Simulation summary

Within HSE06 hybrid DFT, Ca$_{2}$HfO$_{6}$Ti in I4/m (+2.4% uniaxial strain along [100], other dimensions held) is found to have a computed smallest valence-to-conduction band gap at the same k-point of 4.489 eV, an E$_{strain}$ of 5.453 meV per atom and a σ (uniaxial, tension positive) of 6.462 GPa.